Computed values

Q: What does r²SCAN give for Ag2ZnScF7 (Imm2)?
A: The quadrupole coupling size (Sc) is 13.6 MHz and the highest NQR line (Sc) is 2.85 MHz.

Task: estimate the r²SCAN result for Pt2NbAl (P4/mmm).
Answer: quadrupole coupling size (Al) 0.257 MHz and highest NQR line (Al) 0.077 MHz

Task: estimate the r²SCAN result for TcK<sub>2</sub>N<sub>3</sub> (Cmcm).
Answer: quadrupole coupling size (Tc) 12.4 MHz and highest NQR line (Tc) 1.93 MHz

Task: estimate the r²SCAN+rVV10 result for NaGaCl4 (P212121).
Answer: quadrupole coupling size (Ga) 5.17 MHz and highest NQR line (Ga) 2.69 MHz

Q: What does r²SCAN give for Nb4ZnB (P4/mcc)?
A: The quadrupole coupling size (Zn) is 3.28 MHz, the highest NQR line (Zn) is 0.985 MHz, the field gradient Vzz (B) is 1.19 ×10²¹ V/m², the field gradient's asymmetry (B) is 0.00, the quadrupole coupling size (B) is 1.17 MHz and the highest NQR line (B) is 0.584 MHz.

Task: estimate the r²SCAN result for Ni<sub>2</sub>MnMg<sub>2</sub> (Immm).
Answer: quadrupole coupling size (Mn) 58.1 MHz, highest NQR line (Mn) 16.2 MHz, field gradient Vzz (Ni) 2.33 ×10²¹ V/m², field gradient's asymmetry (Ni) 0.98, quadrupole coupling size (Ni) 9.13 MHz and highest NQR line (Ni) 5.24 MHz

Q: What does r²SCAN give for In<sub>3</sub>Au<sub>4</sub>MgBa<sub>2</sub> (P-4m2)?
A: The quadrupole coupling size (Mg) is 7.34 MHz and the highest NQR line (Mg) is 2.20 MHz.

Task: estimate the r²SCAN result for Rb2K3IO6 (C2/m).
Answer: quadrupole coupling size (I) 25.8 MHz and highest NQR line (I) 7.68 MHz

Task: estimate the r²SCAN result for ScZrIn (P63/mmc).
Answer: quadrupole coupling size (Zr) 12.6 MHz, highest NQR line (Zr) 3.68 MHz, field gradient Vzz (In) 4.08 ×10²¹ V/m², field gradient's asymmetry (In) 0.21, quadrupole coupling size (In) 76.2 MHz and highest NQR line (In) 12.7 MHz

Task: estimate the r²SCAN result for CuCaN (P4<sub>2</sub>/mmc).
Answer: quadrupole coupling size (Cu) 56.5 MHz, highest NQR line (Cu) 28.4 MHz, field gradient Vzz (N) 3.45 ×10²¹ V/m², field gradient's asymmetry (N) 0.33, quadrupole coupling size (N) 1.70 MHz and highest NQR line (N) 1.42 MHz

Task: estimate the r²SCAN+U result for Cr<sub>2</sub>ScCaO<sub>8</sub> (I-4m2).
Answer: quadrupole coupling size (Sc) 19.3 MHz and highest NQR line (Sc) 4.15 MHz

Q: What does r²SCAN give for Zn<sub>2</sub>Cu<sub>2</sub>Ni<sub>5</sub> (P-1)?
A: The quadrupole coupling size (Zn) is 4.40 MHz and the highest NQR line (Zn) is 1.31 MHz.

Q: What does r²SCAN give for Zr2Be2Zn (Cmmm)?
A: The quadrupole coupling size (Be) is 0.403 MHz, the highest NQR line (Be) is 0.221 MHz, the field gradient Vzz (Zn) is 4.15 ×10²¹ V/m², the field gradient's asymmetry (Zn) is 0.97, the quadrupole coupling size (Zn) is 12.2 MHz and the highest NQR line (Zn) is 3.25 MHz.

Q: What does r²SCAN+rVV10 give for BiCdSrBaSb (Cmc2<sub>1</sub>)?
A: The quadrupole coupling size (Sr) is 21.4 MHz, the highest NQR line (Sr) is 3.56 MHz, the field gradient Vzz (Cd) is -4.38 ×10²¹ V/m², the field gradient's asymmetry (Cd) is 0.66, the field gradient Vzz (Bi) is -48.4 ×10²¹ V/m² and the field gradient's asymmetry (Bi) is 0.82.

Task: estimate the r²SCAN result for Zn<sub>2</sub>AuMg (Cmcm).
Answer: quadrupole coupling size (Zn) 9.43 MHz and highest NQR line (Zn) 2.57 MHz

Task: estimate the r²SCAN result for La2Ag4InSn3 (P-4m2).
Answer: quadrupole coupling size (In) 209 MHz and highest NQR line (In) 34.9 MHz